Im-3m Cr(100) on Imma Zn2SnO4(010) [spinel (110)] / r2SCAN+rVV10 / shortest film–substrate distance: 1.92 angstrom / interface dipole barrier: -0.29 eV
F_i at the SiO2/4H-SiC(0001) interface, areal density 1.74 × 10¹⁴ cm⁻² / HSE06 (remark: a nearly equal site gives another shift; an idealized interface; this method failed its lab check) / segregation energy from bulk 4H-SiC: -3.03 eV / electron potential energy step due to the dopant, SiO2 side minus SiC side: 0.00 eV
TiPt8 on InGaAs2(001) / r²SCAN / interfacial energy per unit area (γ_int): 0.36 J/m^2
B in place of Si at the interface of NiSi2(111) on Si(111), type B, 1.95×10¹⁴ per cm² / HSE06 (remark: the Fermi level reaches a band edge; a lone dopant may differ; an idealized interface; the same calculation in r2SCAN failed its lab check) / electron Schottky barrier height: 1.14 eV / Φ_Bp: 0.01 eV
AgGaSe2(110) with an AgAlSe2(110) overlayer, coincidence cell 3 / r2SCAN+rVV10 with HSE06 band edges (remark: this method missed its lab check) / valence band offset (AgAlSe2 relative to AgGaSe2): -0.34 eV / conduction band offset (AgAlSe2 relative to AgGaSe2): 0.58 eV
Sr on a BAs(110) substrate / r²SCAN / interfacial energy per unit area (γ_int): -2.16 J/m^2
KErS2(10-11) covered by cubic C(100) / r2SCAN+rVV10 / shortest film–substrate distance: 1.70 angstrom
crystalline Os3Pt/HfSiO4 interface, interfacial oxygen 2 nm⁻² / r2SCAN with HSE06 band edges (remark: a learned potential made the glass; doubtful) / p-type Schottky barrier height: 3.394 eV